{"formula": "ordered Sn₀.₅Si₀.₅O₂", "sg": "I4₁/a", "xc": "r²SCAN", "electronic permittivity by r2SCAN": 4.01}
{"formula": "Sn₆Cu₈Li₁₅", "sg": "Fm3̄m", "xc": "r²SCAN", "energy of formation [eV per atom]": -0.14}
{"formula": "PbRbF₃", "sg": "R3c", "xc": "at 0 K, r²SCAN", "largest clamped Pockels coefficient r [pm/V]": 9.79, "clamped n³r in the best direction [pm/V]": 42.1, "largest clamped n³r over the permittivity along the field [pm/V]": 3.52}
{"formula": "SnMgNa₂S₄", "sg": "P2/m", "xc": "r²SCAN+rVV10", "density [g/cm³]": 3.30, "energy above competing phases [meV/atom]": 3, "cohesive energy [eV/atom]": 3.69}
{"formula": "IrPtO₄", "sg": "Cmmm", "xc": "r²SCAN", "remark": "the magnetic order is undecided", "largest atomic moment [μB]": 0.38, "magnetisation [T]": 0.00, "size of the spin polarisation at Fermi level [%]": 0.0, "lead of parallel spins over the best other order [meV per magnetic atom]": -3}
{"formula": "Ir₂ThSi₂", "sg": "I4/mmm", "xc": "r²SCAN", "net moment [μB per atom]": 0.00}
{"formula": "Be₄Pd₂Y", "sg": "I4/mmm", "xc": "GGA-PBEsol", "energy of formation [eV per atom]": -0.39}
{"formula": "CsRbS", "sg": "Pnma", "case": "gap: HSE06, wavelength: 589, thickness: 500", "xc": "r²SCAN+rVV10", "calculated Kane energy of the transition across the least direct gap [eV]": 0.00}